Calculated properties

| Crystal | Symmetry | Method | Volume [Å³/atom] |
|---|---|---|---|
| ZrB | #166 | optB86b-vdW | 13.8 |
| CaB₂C₆ | #38 | r2SCAN+rVV10 | 11.3 |